Simulation summary

| Formula | System | Theory | Remark | Result |
|---|---|---|---|---|
| unsupported (010) nanosheet comprising 6 cationic layers of orthorhombic Pca21-Hf₀.₅Zr₀.₅O₂ | polar axis c, Hf and Zr in alternate planes, with 3 H2O taken up on each face per 27 Å² cell | HSE06 on r2SCAN+rVV10 geometries | not checked against measurements; some molecules are loosely bound and turn easily; sensitive to the arrangement of H; the k-mesh can miss a band edge | electron affinity (from the bulk band edge, face with the higher vacuum level) 1.50 eV; electron affinity (from the bulk band edge, face with the lower vacuum level) 1.44 eV |
| freestanding (011)-oriented nonpolar Pbcn ZrO₂ thin film with a thickness of 8 cation layers | indexed on a 5.0 × 5.6 × 5.2 Å cell, bare | HSE06 on r2SCAN+rVV10 geometries | not checked against measurements; the Pbcn crystal isn't quite a minimum; it may have no barrier to the lower form; only metastable; the k-mesh can miss a band edge | electron affinity (mean of both faces) 1.44 eV |
| a free-standing (100) film of 8 cation layers cut from polar orthorhombic (Pmn21) HfO2 | indexed on a 3.4 × 5.1 × 3.8 Å cell, with 3 H2O taken up on each face per 39 Å² cell | one-shot HSE06 on r2SCAN+rVV10 orbitals and geometries | not checked against measurements; sensitive to the arrangement of H; the k-mesh can miss a band edge | electron affinity (from the bulk band edge, mean of both faces) 1.23 eV |